Sr2Pt3AuGa4 in P-4m2, (100) slab, SrPt2Ga2-terminated, with SrPtAuGa2 beneath by DFT-r2SCAN -> workfunction 3.7 eV
ScRh2Si2 in I4/mmm, (103) slab, Rh-terminated, with Si beneath by DFT-r2SCAN -> workfunction 4.5 eV
Sr8Al7 in P213, (110) slab, terminated by Sr (out of SrAl), with Sr, Al (out of SrAl) and Sr beneath by DFT-r2SCAN -> workfunction 2.8 eV
Pb2Se5 in P1, (100) slab, Se-terminated, with Pb beneath by r2SCAN+rVV10 -> workfunction 4.7 eV
Pt5InP in P4/mmm, (101) surface, ending in Pt over Pt and InP by DFT-r2SCAN -> workfunction 4.9 eV
Ag3TiSe4 in P-43m, (111) surface, ending in Ti over 3 Se by r2SCAN+rVV10 -> workfunction 5.0 eV
SrMnRhGe2 in I-4m2, (103) slab, Rh-terminated, with Ge beneath by DFT-r2SCAN -> workfunction 3.9 eV
LaCoC2 in Cc, (010) slab, C-terminated, with LaCoC beneath by DFT-r2SCAN -> workfunction 2.8 eV